| Compound | Symmetry | Theory | Bulk modulus B0 [GPa] |
|---|---|---|---|
| La14YZr | No. 123 | DFT (r2SCAN) | 25 |
| CaYCuSe2S | No. 63 | DFT (r2SCAN) | 60 |
| Ba3Bi2MgO9 | P-3m1 | DFT (r2SCAN) | 116 |
| Y3Si5ON9 | No. 57 | DFT (r2SCAN) | 185 |
| Sc8As3PS3 | No. 166 | DFT (r2SCAN) | 88 |
| Sc3Ag2Zn | No. 164 | DFT (r2SCAN) | 87 |
| Sc4CoCu3 | No. 123 | DFT (r2SCAN) | 96 |
| LiNdTi2O6 | No. 26 | DFT (r2SCAN) | 142 |
| LiAuS | No. 70 | DFT (r2SCAN) | 43 |
| Mg2In2Se5 | P-3m1 | r2SCAN+rVV10 | 38 |
| BaAg5Se4 | No. 71 | r2SCAN+rVV10 | 54 |
| Ti3NbS6 | No. 148 | DFT (r2SCAN) | 80 |
| MgRu2O6 | P-31m | DFT (r2SCAN) | 127 |
| NiRuPt2 | No. 47 | DFT (r2SCAN) | 240 |
| TaRu5Si4 | No. 123 | DFT (r2SCAN) | 276 |
| Ti3Ni4P4 | No. 6 | DFT (r2SCAN) | 177 |